DFT results

gaseous Co(triaz)2, triaz: 1,3-diisopropyltriazenido; ωB97M-V//PBE0-D3(BJ) (remark: a ground state's spin is unsure); ground-state spin multiplicity: 4
gaseous CHF=CF⁺, cation of: 1,2-difluorovinyl radical; ωB97M-V//ωB97X-D3(BJ) (remark: a ground state's spin is unsure); ground-state spin multiplicity: 1
gaseous GaH(NH3), name: amminehydridogallium; ωB97M-V//ωB97X-D3(BJ); ground-state spin multiplicity: 1
gaseous SbCl; ωB97M-V//PBE0-D3(BJ); ground-state spin multiplicity: 3